{"formula": "tetragonal Nb3B2", "sg": "P4/mbm, #127", "xc": "HSE06", "density of states within about 0.4 eV of the Fermi level [states/eV per atom]": 0.246}